DFT results

[rev-vdW-DF2] a 2-atom Sn cluster on a free monolayer of MoS2, with one top S in 16 missing, lowest form found, unreacted with the surface (remark: the same calculation in r2SCAN+rVV10 missed its lab check; the program warned about an electronic state; the flat form isn't level): binding energy per atom against free atoms (positive if bound) = 3.07 eV
[LAK on r2SCAN geometries] a-InGaZnO (In:Ga:Zn = 2:1:1), In atom (bonded to 6 O; 3.63 Å from the defect) at interstitial H (charge -1; as a hydroxyl; nearest metals Ga at 2.4 Å, In at 2.5 Å, Ga at 2.7 Å, Zn at 2.7 Å and In at 2.7 Å) (remark: such values missed their lab check, which had only other elements; a learned potential made the glass; metals trap two of the electrons, and in HSE06 such forms are almost never as stable as charge +1; includes a lasting rearrangement of the glass): quadrupole coupling C_Q of ¹¹⁵In = 43 MHz
[ωB97M-V/SMD//B3LYP-D4] aqueous oxidation of the Si-Ge bond in SiH2(GeH3)-GeH3, a cluster model of SiGe, by peracetic acid with HF, 3 further explicit waters, etchant at 1 mol/L, its parts already together, an alternative to the lowest path found, multistep oxidation (remark: this method missed its lab check; rough, as a constrained structure stands in for a saddle; ωB97M-V's barriers for Ge and SiGe are far above those from measured etch rates): Gibbs energy barrier at 25 °C (largest rise from the reactants or any minimum reached first) = 119.2 kJ/mol
[DFT-HSE06] N on O's site near the interface of SiO2 on Si(001), 5.5 Å into the amorphous SiO2 from interface 2, at a site bonded to 2 Si (remark: one site in one model; shallow levels aren't counted): stable charge with the Fermi level at the VBM of Si = 0.00 e, stable charge with the Fermi level at the CBM of Si = -1 e
[rev-vdW-DF2] Al(CH3CH(CH2)CH3)2(ad) + RuCl2(CO)3(ad) → Al(CH3CH(CH2)CH3)2Cl(ad) + RuCl(CO)3(ad) on RuAl(110) (Al/Ru-terminated) (remark: the saddle has no imaginary mode on a rigid slab): Ru-Cl distance in the transition state (breaking bond) = 2.63 Å, Al-Cl distance in the transition state (forming bond) = 3.06 Å, net Bader charge on the adsorbate in the transition state = -1.68 e, zero-point correction to the forward barrier = -0.03 eV
[r2SCAN+rVV10 on rev-vdW-DF2 geometries] bare Au(111), ordered monolayer of the sulfonic acid C10H5F17O3S (R-SO3H → RSO3* + ½ H2, R = 1H,1H,2H,2H-perfluorodecyl), 2.75 molecules per nm², 1 per cell (remark: this kind of calculation missed its lab check; such changes were mostly too negative; without the herringbone reconstruction): change in work function on coating = 0.78 eV
[DFT-r2SCAN] SrO (strontium oxide) (Fm-3m, no. 225), mode I cleavage on (110), cut between atomic planes 1.82 Å apart, with Sr and O outermost on both sides (remark: on a k-mesh that may miss the band edges): calculated band gap (rigidly separated, far apart) = 2.05 eV
[DFT-r2SCAN] baddeleyite (zirconium dioxide), Se dopant on an O site, on the O site with 3 Zr neighbours at a mean 2.09 Å, net spin 0 μB at charge +4 and 1 μB at charge +3, in a metastable form at charge +4 (remark: it has rearranged away from the named sites; one charge is never the lowest (negative U); the host also self-traps holes; such barriers missed their lab check, and real ones can be far lower): classical capture barrier from the configuration-coordinate curves (hole capture at charge +3) = 0.07 eV, Marcus capture barrier (hole capture at charge +3) = 0.03 eV
[r2SCAN+rVV10] O vacancy near the interface of SiO2 on the ±c polar faces of 4H-SiC, 5.2 Å into the amorphous SiO2 from interface 1, the Si face, (0001), of 4H-SiC against SiO2, total charge 0, reaction: Si-Si + a free H atom → Si• + H-Si, or a bridge of H (remark: one path at one site in one model; the start is hardly a minimum; the climb out of an intermediate well exceeds this barrier; more than one step, with one saddle converged; not checked against measurements): forward barrier = 0.03 eV
[DFT-r2SCAN] zinc-blende gallium phosphide, Cu dopant on a Ga site, charge -2, atom: Ga with 4 P at 2.32 to 2.38 Å, 3.8 Å from the defect: Bader charge of Ga (ground state) = 0.78 e, change in the Bader charge of Ga (from the perfect crystal) = -0.02 e
[r2SCAN molecular dynamics] HfO2(-111) in its monoclinic phase, terminated by 2.3 terminal and 2.3 bridging OH per square nanometre, with HCl then added at 0.8 per square nanometre, recoil ejection of Cl from the surface, kick along the outward normal to the Cl atom, which has 1 Cl-Hf bond to the surface and is outermost, 1.31 nm² cell at 0 K, one trajectory after a recoil of 6.114 eV: rise of the Cl (at 10.3 fs) = 0.58 Å, rise of the Cl (at 19.3 fs) = 1.05 Å, rise of the Cl (at 29.8 fs) = 1.56 Å, rise of the Cl (at 40.3 fs) = 2.03 Å, rise of the Cl (at 52.3 fs) = 2.54 Å
[harmonic transition-state theory on RPBE//rev-vdW-DF2] surface reaction of adsorbed NH3 with adsorbed O, giving adsorbed NH2 and OH, on the mixed Sc/Si-terminated (010) face of ScSi with axes ordered c < a < b: log10 of the backward rate constant in s⁻¹ (300 °C, per site at unit coverages) = 5.0
[PBE0-D3(BJ)//ωB97X-D3(BJ)] post-reaction adduct of the gas-phase exchange reaction MoCl5 + Al(N(CH3)2)3 → Mo(N(CH3)2)Cl4 + Al(N(CH3)2)2Cl, doublet (remark: not checked against measurements): enthalpy at 298 K relative to the separated reactants = -232.5 kJ/mol
[HSE06 ΔSCF on r2SCAN+rVV10 geometries] hydroxyl-terminated α-Al2O3(0001) at a bridging OH coverage of 15.3 nm⁻², O atom (in a molecule with no bond to the surface; bonded to H and O; accepting an H bond from O, donating an H bond to O) of intact adsorbed H2O2, coverage 0.73 per nm² (remark: not checked against measurements; less sure, as electrons probably drifted into a level that the hole pulls down): core-level O 1s binding-energy shift (relative to O bonded to H and O in gaseous H2O2) = -2.66 eV
[PBEsol on HSE06 geometries] zinc-blende indium phosphide, P on the In site adjacent to P on the In site, charge +1, spin 1/2, about C1 symmetry, nucleus: P with 3 P at 2.24 to 2.27 Å, part of the defect, 5.02 Å from the atom with the most spin (remark: this charge is never the stable one; the isotropic part lacks core polarization; in a test radical the isotropic part was over 25% off the all-electron value): isotropic ³¹P hyperfine coupling a = -1.41 MHz, axial ³¹P hyperfine coupling b (A∥ = a + 2b) = 2.01 MHz
[r2SCAN+rVV10] polar orthorhombic (Pca21) HfO2 with Gd on 6.25% of the cation sites and compensating vacancies on 1.56% of the O sites, (001) film at +3% biaxial strain, one quasi-random Hf30Gd2O63 cell, uniform polarization reversal with oxygen crossing the cation planes, through Pbcm: mean travel of the anions relative to the cations = 0.768 Å, effective charge of an anion over its travel = -2.11 e
[r2SCAN+rVV10] H2O2 adsorbed on bare bixbyite In2O3(111), coverage 0.56 per nm², intact (remark: at best metastable, as a reacted form is lower in r2SCAN+rVV10): net Bader charge on the adsorbate = -0.03 e, vacuum level shift on adsorption = -0.10 eV
[LC-ωPBE-D3(BJ)/SMD//B3LYP-D4] Sc–N bond cleavage in Sc(OH)F(H2O)-NHSc(OH)2(H2O) (a cluster model of ScN) by H3PO4 in aqueous solution, 3 further explicit waters, etchant at 1 mol/L, a path on which the metal first binds the new group (remark: this method missed its lab check; the metal has fewer neighbors than in many solids, so may react far more easily than its film; the metal may hold too few waters; ωB97M-V's barriers on metals are below measured ones; forms with a further bridge, which can be much lower, were left out): Gibbs energy barrier at 25 °C (largest rise from the reactants or any minimum reached first, even off the path) = 54.0 kJ/mol, log10 of the Eyring rate per bond in s⁻¹ (25 °C, 1 mol/L of etchant) = 3.3
[RPBE//rev-vdW-DF2] reaction Ni(tmeda)Cl2(g) + CH3CH(CH3)OH(g) → Ni(s) + tmeda(g) + CH3C(CH3)O(g) + 2 HCl(g), tmeda: tetramethylethylenediamine (remark: this method missed its lab check, putting depositions too far uphill): electronic reaction energy = 0.91 eV, reaction free energy with each gas at 1 bar (200 °C) = -1.03 eV, reaction free energy with each gas at 1 bar (300 °C) = -1.36 eV, reaction free energy with each gas at 1 bar (400 °C) = -1.69 eV
[PW6B95-D3(BJ)//ωB97X-D3(BJ)] the gas-phase protolysis Pt(CH3)2(CO)2 + HI → Pt(CH3)I(CO)2 + CH4 (remark: the same calculation in ωB97M-V missed its lab check on transition metals' reaction enthalpies): reaction enthalpy at 298 K = -139.2 kJ/mol
[DFT-HSE06] oxygen interstitial near the heterointerface of an amorphous HfO2 film on amorphous Al2O3, 1.9 Å into the amorphous Al2O3 from interface 1, bonded to 1 Al + 2 Hf at charge +2, bonded to 2 Al + 1 Hf at charge -2, Fermi level at the VBM of amorphous HfO2, against O2 molecules (remark: one site in one model; not checked against measurements): formation energy (charge 0) = 0.32 eV
[DFT-HSE06] monoclinic gallium(III) oxide, C dopant on an O site adjacent to a missing O atom, charge -1, spin 1/2, on the O site with 3 Ga at a mean 1.91 Å and the O site with 4 Ga at a mean 2.01 Å, about Cs symmetry, nucleus: O with 3 Ga at 1.83 to 1.95 Å, 3.53 Å from the atom with the most spin, mean of 2 alike (remark: this charge is never the stable one): isotropic ¹⁷O hyperfine coupling a = -8.32 MHz, axial ¹⁷O hyperfine coupling b (A∥ = a + 2b) = -1.42 MHz, quadrupole coupling eQVzz/h of ¹⁷O = 5.95 MHz, field-gradient asymmetry η = 0.33, net spin on the atom (in its Voronoi cell) = 0.012 electrons, net s spin on the atom (in its PAW sphere) = 0.001 electrons
[rev-vdW-DF2] parallel heterobilayer of MgCl2 on PtS2 with AbC BcA stacking, sites lettered from the bottom, anions in capitals, strained to a common lattice (remark: not checked against measurements): valence band maximum relative to the vacuum above = -6.404 eV, conduction band minimum relative to the vacuum above = -4.684 eV
[rev-vdW-DF2] (111) face of bare iridium, ordered monolayer of the carboxylic acid C11H5F17O2 (R-COOH → RCOO* + ½ H2, R = 1H,1H,2H,2H-perfluorodecyl), 3.14 molecules per nm², 2 per cell: number of gauche bonds in the tails = 0 per cell, mean number of bonds to the surface = 2 per molecule, mean bond length from the molecule's O to the surface's Ir = 2.11 Å